Calculated properties

## B20 TcSi
HSE06 results
calculated band gap: 0.00 eV

## Sc3CrO6 in R-3
HSE06 results
calculated band gap: 5.01 eV